| formula | system | theory | remark | initial-state part of the Zr 3d5/2 shift (relative to Zr bonded to 3 N and 5 C in gaseous ZrCp(NMe2)3) [eV] |
|---|---|---|---|---|
| (OH + H)/Si(100)-(2×1) (one pair per dimer, all OH on one side of the row) | Zr atom (in C11H24N3Zr; bonded to 3 N and 5 C, and to O of the surface) of reacted ZrCp(NMe2)3 (turned into C11H24N3Zr (with H from the slab, on O)), coverage 0.85 × 10¹⁴ cm⁻² | r2SCAN ΔSCF on r2SCAN+rVV10 geometries | not checked against measurements; other products may be lower; less sure for a transition metal in a compound | 1.08 |